Formula	Case	Method	Remark	Reverse activation barrier from the separately adsorbed products [eV]	Energy of the transition state relative to the gas-phase reactant [eV]
the reaction Si2H6* → 2 SiH3* on Ru(10-15) precovered with 8.9 O per nm²	1.35 nm² cell	RPBE//rev-vdW-DF2	the layer rearranges into a higher form than its reference, and a lower one may exist; the search may have missed a lower arrangement of the layer	2.53	0.54